Simulation summary

- Cs2CrBr4 [Cmce]: PBE formation energy -1.35 eV/atom
- chalcopyrite CuAlSe2 [I-42d]: HSE06 calculated band gap 2.33 eV; vs observed: band gap = 2.7 eV (chalcopyrite, direct)
- ZrVP [Pnma]: PBEsol net magnetic moment 0.00 μB/atom
- Zr3S4 [Pm-3m]: r2SCAN+rVV10 volume 19.6 Å³/atom